formula & case & theory & Bader charge on the Nb atom [e] & Hirshfeld magnetic moment of Nb [Bohr magnetons] & total magnetisation [Bohr magnetons] & r_min(Nb–B) [angstrom] \\
\hline
single Nb adatom on freestanding single-layer h-BN with an B-centred tetravacancy (central B and its three neighbours removed) & in its adsorbed configuration & r2SCAN+rVV10 & 0.81 & 3.01 & 5 & 2.44 \\